Simulation summary

rutile-type nickel fluoride by PBEsol+U (remark: doubtful) → hole effective mass (harmonic mean over directions) 2.286 m_e
ZnGeO2 (space group P4/nmm) by LDA → hole effective mass (harmonic mean over directions) 0.890 m_e
InAlN2 (space group R3m), +1.6% uniaxial strain along [0001], other dimensions held by PBE+D3 → hole effective mass (harmonic mean over directions) 0.264 m_e, E(ε) − E(0) 3.478 meV/atom, uniaxial stress σ (positive in tension) 5.246 GPa
CdMnSe2 (space group Cm), +2.25% strain along [001], no Poisson relaxation by GGA-PBEsol (remark: doubtful) → hole effective mass (harmonic mean over directions) 0.398 m_e
SnWO5 (space group Pmn21) by GGA-PBE → hole effective mass (harmonic mean over directions) 2.595 m_e
ilmenite magnesium titanate by RPBE (remark: doubtful) → hole effective mass (harmonic mean over directions) 2.386 m_e
alpha-rhombohedral boron, sheared by +2.4% between the [1-100] and [0001] axes by GGA-PBEsol → hole effective mass (harmonic mean over directions) 0.279 m_e, E(ε) − E(0) 2.662 meV/atom, shear stress τ 4.968 GPa; vs measured: unstrained B (β-rhombohedral, R-3m): hole mass 1.8 m_e
HZO (space group C2/m), +1% biaxial strain parallel to (010) by GGA-PBE → hole effective mass (harmonic mean over directions) 0.717 m_e, E(ε) − E(0) 2.566 meV/atom, average in-plane stress (tensile positive) 3.872 GPa
Ba2SrTi3O9 (space group Cmmm), -1.2% uniaxial strain along [100] by GGA-PBEsol (remark: doubtful) → hole effective mass (harmonic mean over directions) 1.132 m_e
Li3NbS4 (space group P-43m), +1.5% biaxial strain parallel to (001) by GGA-PBEsol (remark: doubtful) → hole effective mass (harmonic mean over directions) 2.032 m_e
SnGeSi2O8 (space group P3) by GLLB-SC → hole effective mass (harmonic mean over directions) 3.010 m_e
thallium bismuth selenide (space group R-3m), P = 1.5 GPa by LAK → hole effective mass (harmonic mean over directions) 0.239 m_e
Al2PAs (space group R3m) by GGA-PBEsol → hole effective mass (harmonic mean over directions) 0.270 m_e
Sr2HfTiO6 (space group P4/mmm) by GGA-PBE (remark: doubtful) → hole effective mass (harmonic mean over directions) 1.304 m_e
Sc4InN5 (space group R-3m) by WC → hole effective mass (harmonic mean over directions) 0.382 m_e
BaSrHfZrO6 (space group Pmmm), +1% uniaxial strain along [001] by GGA-PBEsol (remark: doubtful) → hole effective mass (harmonic mean over directions) 1.239 m_e
AlB3N3P (space group Cm), +3% biaxial strain in the (001) plane by GFN1-xTB (tight binding) (remark: doubtful) → hole effective mass (harmonic mean over directions) 0.502 m_e
Cd3SSe2 (space group Imm2) by LDA → hole effective mass (harmonic mean over directions) 0.139 m_e
palladium diphosphide (space group C2/c), +1.5% biaxial strain parallel to (001) by GGA-PBE → hole effective mass (harmonic mean over directions) 0.783 m_e, E(ε) − E(0) 4.597 meV/atom, average in-plane stress (tensile positive) 2.841 GPa
cadmium chloride, 2D slab by r²SCAN (remark: doubtful) → hole effective mass (harmonic mean over directions) 1.173 m_e
K5NaTe3 (space group P-62m) by r²SCAN (remark: doubtful) → hole effective mass (harmonic mean over directions) 1.282 m_e
YSc2Al2N5 (space group R3m), at 1.5 GPa by GGA-PBE → hole effective mass (harmonic mean over directions) 0.436 m_e
GaBP2 (space group P-6m2) by rev-vdW-DF2 → hole effective mass (harmonic mean over directions) 0.647 m_e, isotropic shear modulus μ (Hill approximation) 23.29 GPa, aggregate Young's modulus Y (VRH) 60.50 GPa, C11 234.5 GPa, C12 119.4 GPa
CsLi2Cl3 (space group Cmcm) by GGA-PBEsol (remark: doubtful) → hole effective mass (harmonic mean over directions) 4.739 m_e
WMoS2Se2 (space group P3m1), +0.5% biaxial strain parallel to (0001) by GFN1-xTB (tight binding) → hole effective mass (harmonic mean over directions) 0.642 m_e, E(ε) − E(0) 0.569 meV/atom, average in-plane stress (tensile positive) 1.012 GPa
Zn2In2O5 (space group P63/mmc) by GGA-PBE → hole effective mass (harmonic mean over directions) 2.465 m_e
defect chalcopyrite zinc thiogallate, +2% (001) biaxial strain, out-of-plane dimension fixed by AM05 → hole effective mass (harmonic mean over directions) 0.484 m_e, E(ε) − E(0) 4.647 meV/atom, average in-plane stress (tensile positive) 1.810 GPa
sulvanite-type copper tantalum selenide by GGA-PBEsol → hole effective mass (harmonic mean over directions) 0.583 m_e
sodium manganese dioxide (space group P-1) by r²SCAN (remark: doubtful) → hole effective mass (harmonic mean over directions) 2.739 m_e
GeSc2Se2Te2 (space group I-4m2) by r²SCAN → hole effective mass (harmonic mean over directions) 0.220 m_e
Mg2Hg2Se3Te (space group Cm) by GGA-PBE (remark: doubtful) → hole effective mass (harmonic mean over directions) 0.185 m_e
Ba2Bi2O2Se3 (space group C2/m), ε_[010] = +0.75%, uniaxial by GGA-PBE (remark: doubtful) → hole effective mass (harmonic mean over directions) 0.427 m_e